Calculated properties

compound & functional & remark & exchange rate per path with a surface atom at 25 °C [s⁻¹] & exchange rate per path with a surface atom at 100 °C [s⁻¹] & exchange rate per path with a surface atom at 250 °C [s⁻¹] & exchange rate per path with a surface atom at 400 °C [s⁻¹] \\
\hline
isolated Mo adatom on Cu(100) with 25% Ge in the top layer & transition-state theory on RPBE with r²SCAN+rVV10's prefactor & not checked against measurements; the adatom is metastable, as it's lower once it enters or rearranges the surface; the added element's arrangement is assumed; the prefactor is assumed, and may be tenfold off & 1.1e+08 & 8.7e+08 & 9.1e+09 & 3.4e+10 \\